Computed values

According to r²SCAN shifted to the HSE06 gap, VBO4 [I-4, no. 82] has an ordinary index n_o at 589 nm (E ⊥ c) of 1.96 and a refractive index at 589 nm for light polarized along c of 1.94.